First-principles data

## YPt intermetallic [P6_3/mmc, No. 194]
DFT (PBEsol) results
average DOS within approximately ±0.2 eV of the Fermi level: 0.410 states/eV per atom
Fermi-surface average of vF: 6.642 10⁵ m/s

## WCo2 intermetallic [Cmcm, No. 63]
r2SCAN meta-GGA results
average DOS within approximately ±0.2 eV of the Fermi level: 0.995 states/eV per atom

## KCoTe2 (potassium cobalt telluride) [R3m, No. 160], fixed KCoSe2 cell
r2SCAN+rVV10 results
average DOS within approximately ±0.2 eV of the Fermi level: 0.289 states/eV per atom
Fermi-surface average of vF: 2.276 10⁵ m/s

## Ta3Cr [Immm], on the lattice of V3Cr
DFT (PBEsol) results
average DOS within approximately ±0.2 eV of the Fermi level: 0.713 states/eV per atom
Fermi-surface average of vF: 5.787 10⁵ m/s

## Ti2Pt3Ga intermetallic [P4/mmm, No. 123]
rVV10 results
remark: doubtful
average DOS within approximately ±0.2 eV of the Fermi level: 1.046 states/eV per atom

## BaZn3Al intermetallic [I4mm, No. 107]
DFT-LDA results
average DOS within approximately ±0.2 eV of the Fermi level: 0.644 states/eV per atom

## LaRhIn5 intermetallic [P4/mmm, No. 123]
DFT (PBEsol) results
average DOS within approximately ±0.2 eV of the Fermi level: 0.347 states/eV per atom

## Mg2TaIn intermetallic [P4/mmm, No. 123], fixed Mg2HfIn cell
DFT (PBEsol) results
average DOS within approximately ±0.2 eV of the Fermi level: 0.464 states/eV per atom
Fermi-surface average of vF: 4.605 10⁵ m/s
Drude ħω_p (rms average over x, y and z): 3.873 eV
bare in-plane plasma frequency ωp,ab: 3.898 eV
Drude plasma energy ħω_p along the c axis: 3.824 eV
ρ0λ averaged over transport directions: 20.45 10⁻¹⁶ Ω m²